| formula | space group | system | functional | remark | result |
|---|---|---|---|---|---|
| elementary step SiBrCH$_{3}$* + * → CH$_{3}$* + SiBr* on Si-terminated NbSi$_{2}$(10$\bar{1}$2) | - | - | r²SCAN+rVV10//rev-vdW-DF2 | not checked against measurements | reaction energy (each species adsorbed separately) -0.59 eV |
| the gas-phase reaction Rh(Me-amd)3 + NH3 → Rh(NH2)(Me-amd)2 + HMe-amd | - | Me-amd: N,N'-dimethylacetamidinato | transition-state theory on PBE0-D3(BJ) | not checked against measurements; the saddle lies below the separated products; the reactants first form a complex; the barrier from the reactants' complex may be much higher | log10 of the rate per molecule in s⁻¹ under 100 Pa of the co-reactant (200 °C) -4.5; log10 of the rate per molecule in s⁻¹ under 100 Pa of the co-reactant (300 °C) -2.1; log10 of the rate per molecule in s⁻¹ under 100 Pa of the co-reactant (400 °C) -0.4 |
| the gas-phase reaction Zr(NEtMe)(OMe)3 → Zr(NEtMe)(OMe)2 + OMe | - | - | a collision-limit estimate on CCSD(T)//PBE0-D3(BJ) | not checked against measurements | log10 of an upper bound on the high-pressure rate constant in s⁻¹ (200 °C) -32.8; log10 of an upper bound on the high-pressure rate constant in s⁻¹ (300 °C) -23.6; log10 of an upper bound on the high-pressure rate constant in s⁻¹ (400 °C) -17.2 |
| amorphous SiO2 with 4.1 OH per nm² | - | full inhibitor layer of (tert-butyl)(dimethylamino)dimethylsilane (bound by SiMe2(tBu)(NMe2) + H* → SiC6H15* + C2H7N), 1.45 nm² cell, 2.1 molecules per nm² | HSE06-D3(BJ)//r²SCAN+rVV10 | r2SCAN+rVV10 missed its lab check on layers' densities and losses; one patch of a glass that a learned potential made; the slab has a lower form | mean reaction energy per molecule -1.07 eV; reaction energy of putting back the most weakly held molecule -0.83 eV |
| decomposition CH$_{3}$N* → CH$_{2}$N* + H* over Al-terminated γ-TiAl(110) | - | - | harmonic transition-state theory on RPBE//rev-vdW-DF2 | - | log10 of the forward rate constant in s⁻¹ (200 °C) 2.1; log10 of the forward rate constant in s⁻¹ (300 °C) 3.8; log10 of the forward rate constant in s⁻¹ (400 °C) 5.0; log10 of the backward rate constant in s⁻¹ (300 °C, per site at unit coverages) 3.3 |
| hexagonal GaN | - | complex of an As dopant on a N site and a F dopant on a N site (As$_\text{N}$–F$_\text{N}$), charge state +2 | DFT-r2SCAN | such values missed their lab check | initial-state N 1s binding-energy shift from the perfect crystal (mean over 2 atoms 3.5 Å from the defect's centre) 0.98 eV; initial-state N 1s binding-energy shift from the perfect crystal (one atom 3.9 Å from the defect's centre) 1.02 eV; initial-state N 1s binding-energy shift from the perfect crystal (mean over 2 atoms 4.1 Å from the defect's centre) 0.90 eV; initial-state N 1s binding-energy shift from the perfect crystal (mean over 2 atoms 4.5 Å from the defect's centre) 0.86 eV |
| Au | Fm-3m | r2SCAN structure | PBEsol + Boltzmann transport with a constant mean free path | not checked against measurements | transverse orbital magnetoresistance Δρ/ρ (averaged over three axes, with field times mean free path at 100 T nm) 0.042 %; transverse orbital magnetoresistance Δρ/ρ (averaged over three axes, with field times mean free path at 1000 T nm) 2.7 %; longitudinal orbital magnetoresistance Δρ/ρ (averaged over three axes, with field times mean free path at 100 T nm) 0.084 %; longitudinal orbital magnetoresistance Δρ/ρ (averaged over three axes, with field times mean free path at 1000 T nm) 5.4 % |
| W on free-standing 1L h-BN with a V_B under +6% biaxial strain (tensile) | - | at its adsorption site | r²SCAN+rVV10 | - | Bader charge of W 1.53 e; Hirshfeld moment of W 2.47 μB; net spin moment 3 μB; shortest W-N distance 1.95 Å |
| single Pt adatom on 4H-SiC(0001), with one H on each top Si atom | - | reactive adsorption included | r²SCAN+rVV10 | this method missed its lab check; it reacts with the surface, and a lower structure may well be missing | binding energy against the free atom (positive if bound) 4.27 eV |
| Fe(OH)$_{4}$²⁻ ion in water solution | - | tetrahedral, quintet | ωB97M-V/SMD//B3LYP-D4 with no outer waters | - | intrinsic atomic orbital charge on Fe 1.33 e; mean intrinsic atomic orbital charge per hydroxide ligand -0.83 e; intrinsic atomic orbital charge on the most positive H 0.359 e; spin population on Fe 3.72 |
| RhSi | Pnma | (100) surface, outer planes as cut: Rh2/Si/Si/Rh2 at depths of 0.0/1.0/1.8/2.8 Å, axes: 5.6 × 3.1 × 6.4 Å | rev-vdW-DF2 | not checked against measurements | surface energy (at mid-range chemical potentials) 3.02 J/m²; surface energy (Si-poor limit) 2.61 J/m²; surface energy (Si-rich limit) 3.42 J/m² |
| zircon-type ZrSiO$_{4}$ | - | P dopant on a Si site (P$_\text{Si}$), lowest formation energy configuration for each q | DD-r²SCAN | not checked against measurements | relaxation volume (charge +1, Fermi level at the valence band top) -1.7 Å³; relaxation volume (charge +1, Fermi level at the conduction band bottom) 2.6 Å³; slope of the formation energy with tensile biaxial strain in the (001) plane (charge +1, Fermi level at the valence band top) -7 meV/%; slope of the formation energy with tensile strain under uniaxial stress along [100] (charge +1, Fermi level at the valence band top) -3 meV/% |